DFT results

At the DFT-PBEsol level, the neutral H interstitial (H_i) in rock-salt HfN in Fm-3m, cubic (32-atom simulation cell, N-rich chemical potentials) shows an energy of formation of 1.4 eV.

At the rev-vdW-DF2 level, a neutral Zr vacancy (next to 6 N) in HfZr2CN2 in P3m1 (24-atom cell, from the pure elements) (remark: doubtful: it includes the strain energy of another functional's geometry) shows an energy of formation of 3.7 eV.

At the DFT-PBEsol level, a neutral Cs vacancy in alpha-CsHF2 in I4/mcm (32-atom cell, from the pure elements) shows an energy of formation of 6.6 eV.

According to optB86b-vdW, a neutral Te vacancy (V_Te) in ordered In0.5Ga0.5Se0.75Te0.25 in P3m1, trigonal (32-atom supercell, referenced to the pure elements) (remark: doubtful: it includes the strain energy of another functional's geometry) has an energy of formation of 0.9 eV.

At the MACE-MPA-0 (machine-learned potential) level, a neutral Zn vacancy in ZnIn2Se4 in I-4 (under -1% of biaxial strain in the (001) plane, 35-atom cell, from the pure elements) shows an energy of formation of 2.6 eV.

According to DFT (LDA), a neutral Ga vacancy in Ga2Al2PAs3 in P-4m2 (under +0.5% of biaxial strain in the (001) plane (on the ordered crystal's own axes), 32-atom cell, from the pure elements) (remark: doubtful: it includes the strain energy of another functional's geometry) has an energy of formation of 3.7 eV.

At the SevenNet-0 (machine-learned potential) level, a neutral Sn vacancy (V_Sn) (site 2 of 2) in PdAuSn8 in C2, monoclinic (30-atom supercell, referenced to the pure elements) shows an energy of formation of 0.4 eV.

According to PET-OMat-S (machine-learned potential), a neutral Fe-on-Ni antisite (Fe_Ni) in NiFe in R-3m, rhombohedral (32-atom simulation cell, Fe-rich chemical potentials) has an energy of formation of 0.2 eV.